Calculated properties

Formula; Symmetry; Functional; Largest paramagnetic-state d-shell local moment at long times [Bohr magnetons]; Maximum instantaneous local moment of a d shell [Bohr magnetons]; Quasiparticle mass enhancement
Rh-Au compound RhAu4; Immm; PBEsol+DMFT; 0.296; 1.241; 1.323